Computed values

Formula  Space group  System  Theory  Remark  Result
monoclinic ZrO2  P21/c  Ga on Zr's site next to Sr on Zr's site, charge -3, atom: O with 1 Ga at 1.87 Å, 1 Zr at 2.02 Å and 1 Sr at 2.36 Å, 1.9 Å from the defect  PBEsol ΔSCF on r²SCAN geometries  such values missed their lab check  O 1s binding energy shift with respect to the corresponding site in the pristine bulk -1.10 eV; O 1s BE shift referenced to the mean over O sites in the pristine host -1.32 eV
Ge(111) with a single hydrogen atom chemisorbed on each first-layer germanium atom  -  etch step (*Ge)2GeF2 + H2O(g) → (*Ge)GeF2(OH) + *GeH (H2O breaking the Ge-Ge back bond; once the site has reacted with 1 HF), cell area 1.25 nm²  transition-state theory on r²SCAN+rVV10  this method missed its lab check on barriers  log10 of the rate of passage through the TS in s⁻¹ per free site from the gas-phase reactant at 1 Torr and 25 °C -15.8; log10 of the rate of passage through the TS in s⁻¹ per free site from the gas-phase reactant at 1 Torr and 250 °C -8.1; log10 of the rate of passage through the TS in s⁻¹ per free site from the gas-phase reactant at 1 Torr and 600 °C -3.8; log₁₀ of the surface reaction rate constant k (s⁻¹) from the adsorbed state at 25 °C -11.4; log₁₀ of the surface reaction rate constant k (s⁻¹) from the adsorbed state at 250 °C -1.6; log₁₀ of the surface reaction rate constant k (s⁻¹) from the adsorbed state at 600 °C 3.6
In-Zn-O in the amorphous phase (In:Zn at. ratio 2:1)  -  O atom (neighbours In at 2.11 Å (which has 5 O), In at 2.16 Å (5 O), In at 2.19 Å (6 O), In at 2.31 Å (6 O); 2.42 Å from the defect) at an O vacancy (charge 0; the missing O was bonded to 4 In; nearest metals In at 2.0 Å, In at 2.0 Å, In at 2.5 Å, In at 2.6 Å and In at 3.3 Å)  LAK ΔSCF on r²SCAN geometries  not checked against measurements; a learned potential made the glass; it may ionize in a larger cell; includes a lasting rearrangement of the glass  O 1s XPS binding energy shift vs. the mean over O atoms in the defect-free film 0.04 eV
wurtzite GaN  P63mc  Li on Ga's site next to interstitial H, charge 0, spin 1/2, about Cs symmetry, nucleus: Ga with 4 N at 1.93 to 1.98 Å and 1 Li at 2.69 Å, 1.98 Å from the atom with the most spin  PBEsol on HSE06 geometries  the isotropic part lacks core polarization  isotropic hf interaction constant a of ⁶⁹Ga -57.6 MHz; dipolar hyperfine coupling T(⁶⁹Ga) (A∥ = A_iso + 2T) 1.71 MHz